Formula	System	Theory	Remark	Result
gaseous SiClI3	name: chlorotriiodosilane	B2GP-PLYP-D3(BJ)//ωB97X-D3(BJ)	not checked against measurements	adiabatic ionization energy (rearranged cation) 9.20 eV; vertical EA 0.58 eV; adiabatic EA 1.60 eV; negative-ion vertical detachment energy 2.64 eV
gaseous Co(NMe2)2	name: bis(dimethylamido)cobalt	B2GP-PLYP-D3(BJ)//ωB97X-D3(BJ)	not checked against measurements; a ground state's spin is unsure	adiabatic IE 6.39 eV
gaseous RuO2F	name: fluorodioxoruthenium	ωB97M-V//ωB97X-D3(BJ)	not checked against measurements; the double hybrid and the other functionals disagree; a ground state's spin is unsure	adiabatic IE 10.98 eV
gaseous ZnEt(iPr)	name: ethyl(isopropyl)zinc	ωB97M-V//ωB97X-D3(BJ)	not checked against measurements	adiabatic IE 7.86 eV
gaseous NCl3	name: nitrogen trichloride	ωB97M-V//ωB97X-D3(BJ)	not checked against measurements	adiabatic IE 9.51 eV; vertical EA 0.87 eV; AEA (highly stretched anion) 2.34 eV
gaseous SbCl(OMe)	name: chloro(methoxo)antimony	ωB97M-V//ωB97X-D3(BJ)	not checked against measurements	adiabatic IE 7.62 eV
gaseous NbH2	name: niobium dihydride	B2GP-PLYP-D3(BJ)//ωB97X-D3(BJ)	not checked against measurements	adiabatic ionization energy (rearranged cation) 7.03 eV; vertical EA 0.77 eV; adiabatic EA 0.86 eV; negative-ion vertical detachment energy 0.93 eV
gaseous SiH(nBu)	name: butylhydridosilicon	ωB97M-V//ωB97X-D3(BJ)	not checked against measurements	adiabatic IE 7.58 eV
gaseous Ir(OH)	name: hydroxoiridium	PBE0-D3(BJ)//ωB97X-D3(BJ)	not checked against measurements	adiabatic IE 8.64 eV
gaseous CrO2(NH2)	name: amidodioxochromium	ωB97M-V//ωB97X-D3(BJ)	not checked against measurements	adiabatic IE 9.76 eV
gaseous NiCl2(NH3)	name: amminedichloronickel	PBE0-D3(BJ)//ωB97X-D3(BJ)	not checked against measurements; a ground state's spin is unsure	adiabatic IE 9.70 eV
gaseous GeHF2Cl	name: chlorodifluorogermane	B2GP-PLYP-D3(BJ)//ωB97X-D3(BJ)	not checked against measurements	adiabatic IE 11.98 eV; adiabatic EA 0.94 eV; negative-ion vertical detachment energy 3.14 eV
gaseous BF2Br	name: bromodifluoroborane	r²SCAN-D4//ωB97X-D3(BJ)	-	adiabatic IE 11.37 eV
gaseous RuF(CO)2	name: dicarbonylfluororuthenium	B2GP-PLYP-D3(BJ)//ωB97X-D3(BJ)	not checked against measurements; a ground state's spin is unsure	adiabatic IE 9.38 eV
gaseous AsCl2(NHtBu)	name: (tert-butylamino)dichloroarsine	r²SCAN-D4//ωB97X-D3(BJ)	not checked against measurements; the ion is at best metastable	adiabatic IE 8.38 eV
gaseous IrCp(NMe3)	name: (cyclopentadienyl)(trimethylamine)iridium	r²SCAN-D4//ωB97X-D3(BJ)	not checked against measurements	adiabatic ionization energy (rearranged cation) 5.30 eV; adiabatic EA with rearrangement of the anion 0.28 eV; VDE (rearranged anion) 0.76 eV
gaseous As(iPr)Cl2	name: dichloro(isopropyl)arsine	B2GP-PLYP-D3(BJ)//ωB97X-D3(BJ)	not checked against measurements	adiabatic IE 8.99 eV; adiabatic EA 1.40 eV; negative-ion vertical detachment energy 3.30 eV
gaseous SH(OiPr)	name: hydrido(isopropoxo)sulfur	PBE0-D3(BJ)//ωB97X-D3(BJ)	not checked against measurements; the ion is at best metastable	adiabatic IE 8.38 eV
gaseous RuI3	name: ruthenium triiodide	B2GP-PLYP-D3(BJ)//ωB97X-D3(BJ)	not checked against measurements; a ground state's spin is unsure	adiabatic IE 8.10 eV
gaseous NiI2	name: nickel diiodide	PBE0-D3(BJ)//ωB97X-D3(BJ)	not checked against measurements; the ion may have a lower form	adiabatic ionization energy (rearranged cation) 9.60 eV
gaseous CrOF	name: fluorooxochromium	ωB97M-V//ωB97X-D3(BJ)	not checked against measurements	adiabatic IE 9.39 eV; vertical EA 1.31 eV; adiabatic EA 1.59 eV; negative-ion vertical detachment energy 1.84 eV
gaseous SbCl2(NHMe)	name: dichloro(methylamido)antimony	r²SCAN-D4//ωB97X-D3(BJ)	not checked against measurements; the ion is at best metastable	adiabatic IE 8.43 eV
gaseous In(CH2SiMe3)Cl	name: chloro(trimethylsilylmethyl)indium	ωB97M-V//ωB97X-D3(BJ)	not checked against measurements	adiabatic IE 6.60 eV
gaseous TeOF3	name: trifluorooxotellurium	ωB97M-V//ωB97X-D3(BJ)	not checked against measurements; a ground state's spin is unsure	adiabatic IE 10.98 eV
gaseous InMe2(NCMe)	name: (acetonitrile)dimethylindium	ωB97M-V//ωB97X-D3(BJ)	not checked against measurements	adiabatic IE 4.77 eV
gaseous SeH(CF3)	name: hydrido(trifluoromethyl)selenium	PBE0-D3(BJ)//ωB97X-D3(BJ)	not checked against measurements	adiabatic IE 9.87 eV; adiabatic EA 0.25 eV; negative-ion vertical detachment energy 2.11 eV
gaseous AlFCl	name: chlorofluoroaluminium	B2GP-PLYP-D3(BJ)//ωB97X-D3(BJ)	-	adiabatic IE 8.20 eV
gaseous AlFBr	name: bromofluoroaluminium	PBE0-D3(BJ)//ωB97X-D3(BJ)	-	adiabatic IE 8.15 eV
gaseous C4HF6 (SMILES F[C]1C(F)C(F)(F)C1(F)F)	-	ωB97M-V//ωB97X-D3(BJ)	not checked against measurements	adiabatic IE 9.44 eV
gaseous Co(CO)(NO)(CNMe)	name: carbonyl(methyl isocyanide)(nitrosyl)cobalt	PBE0-D3(BJ)//ωB97X-D3(BJ)	not checked against measurements	adiabatic IE 6.61 eV; vertical EA 0.37 eV
gaseous Y(vinyl)Cl	name: chloro(vinyl)yttrium	ωB97M-V//ωB97X-D3(BJ)	not checked against measurements	adiabatic IE 5.91 eV
gaseous Ir(NMe2)2	name: bis(dimethylamido)iridium	r²SCAN-D4//ωB97X-D3(BJ)	not checked against measurements; a ground state's spin is unsure	adiabatic IE 6.93 eV